The substitutional Ru-Cl pair (both on Mo sites) in cubic Mo (Im-3m, no. 229) (108-site cell, d_pair = 3.25 Å, site-to-site distance 3.15 Å, 2 host neighbors in common) was studied in PBEsol on rescaled r²SCAN geometries (remark: the same calculation in r2SCAN missed its lab check on indium's pairs in Cu and Ag), where its E_bind (> 0 attractive, < 0 repulsive) equals 0.298 eV.